crystal & space group & system & method & remark & relaxed ΔW$_{sep}$ per Zr atom (bulk-to-surface E$_{seg}$, negative if embrittling) [eV] & relaxed (W$_{sep}$ − W$_{sep}$,pure)/W$_{sep}$,pure [%] \\
\hline
Rh & Fm$\bar{3}$m & (111) cleavage through a layer of substitutional Zr on Rh sites, Zr areal density 4.0 nm⁻², i.e. 1 per 4 in-plane primitive cells, uncharged cell, interlayer spacing 2.19 Å at the cut & r²SCAN+rVV10 on r²SCAN geometries & the same calculation in r2SCAN missed its lab check; r2SCAN probably overstates the clean faces' magnetism & -0.19 & -2.3 \\